Calculations on monoclinic As1 Ga3 In3 P5 (Cm) with MACE-MPA-0 (machine-learned potential) yield an enthalpy of formation of -0.30 eV atom⁻¹. With DFT (PBE), we obtain for the (100) surface of ScTaAl2 (Pmn21) (3.8 Å film) an electronic density of states near the Fermi level (within about 0.2 eV) of 1.121 states/eV per atom. Calculations on O at the N position in trigonal C1 N2 Ti3 (P-3m1) (1 of 8 replaced) with DFT (PBE) yield a length of lattice vector a of 3.031 angstrom, a cell length c of 7.410 angstrom, a mean dopant–neighbour distance over the 6 closest atoms of 2.212 angstrom and a relative change in mean atomic volume of 0.372 %. Calculations on orthorhombic Cr1 H2 O2 (Cmc2_1) with r²SCAN+rVV10 (remark: not the ground state) yield a net magnetization of 0.80 μB/atom. Calculations on the (111) surface of nickel (slab thickness = 12.2 Å) with PET-OMat-S (machine-learned potential) yield a surface energy of 2.05 J/m2. Experimentally, Ni (Fm-3m) has a mean surface energy of 1.81 J/m² (solid at melting point). Calculations on tetragonal Ge3 Pb1 Si2 (I-4m2) with DFT (PBE) yield an electronic density of states near the Fermi level (within about 0.4 eV) of 0.093 states/eV per atom. Calculations on a neutral vacancy on the Cr sublattice in orthorhombic chromic anhydride (Ama2) (32-atom supercell) with rVV10 yield a net spin magnetic moment per cell of 0.000 μ_B and a largest local magnetic moment (spin contribution) of 0.406 μ_B. Calculations on Bi4S4BrCl3 (Pm) with PET-MAD-S 1.6+D3(BJ) (machine-learned potential) yield a bulk modulus K of 25 GPa. Calculations on SrZrAg2Ga2 (Imm2) with DFT (PBE) yield an electronic density of states near the Fermi level (within about 0.2 eV) of 0.691 states/eV per atom, a G_VRH of 31.41 GPa and a Hill-averaged Young's modulus of 81.08 GPa. Calculations on rhombohedral Ba2 Cl1 Cu1 O2 (R-3m) with DFT (PBE) yield a calculated largest energy gap near the Fermi level of 2.404 eV and a calculated E_LUMO − E_HOMO of 2.404 eV. With DFT (PBEsol), we obtain for the (11-20) surface of VGe2Sb (R3m) (3.6 Å film) a calculated smallest direct gap of 0.409 eV. With r²SCAN+D3(BJ), we obtain for a 2D sheet of monoclinic Bi1 Sb3 Se4 Te2 (Pm) (1 monolayer) a mean nearest-neighbour (NN) spacing of 2.813 angstrom, an out-of-plane distance between the outermost atoms of 7.263 angstrom, a length of lattice vector a of 4.115 angstrom and a unit-cell edge length b of 7.174 angstrom.